{"formula": "OH-covered a-SiO2 with 4.1 OH nm⁻²", "case": "reaction O-H* + O-POCl2* → (O)2POCl* + HCl (later ligand exchange; following O-H* + POCl3 → O-POCl2* + HCl; the grafted P is bonded to one O of the surface), 1.45 nm² cell", "xc": "r2SCAN+rVV10", "remark": "one patch of a glass that a learned potential made", "H-Cl distance at the transition state (a bond that the reaction forms) [Å]": 2.11, "P-O distance at the transition state (a bond that the reaction forms) [Å]": 1.83, "H-O distance at the transition state (a bond that the reaction forms) [Å]": 1.38, "O-H distance at the transition state (a bond that the reaction breaks, shorter of two) [Å]": 0.99, "O-H distance at the transition state (a bond that the reaction breaks, longer of two) [Å]": 1.08, "P-Cl distance at the transition state (a bond that the reaction breaks) [Å]": 2.32}